Calculated properties

| formula | space group | system | method | density of states within about 0.2 eV of the Fermi energy [states/eV per atom] |
|---|---|---|---|---|
| rhombohedral Ba6Sr8Ni | R-3 | (11-20) surface, 11.3 Å film | r²SCAN | 1.305 |